First-principles data

β-Si3N4, Mg dopant on a Si site, Cs-symmetric defect, net charge -2
functional: RPBE at r2SCAN's lattice
average distance between the defect Mg atom and 4 neighboring N atoms: 1.937 Å

wurtzite GaN (P63mc), Mg on Ga's site next to Sc on Ga's site, charge -1, Cs symmetry
functional: HSE06 at r2SCAN's lattice
average distance between the defect Mg atom and 4 neighboring N atoms: 2.039 Å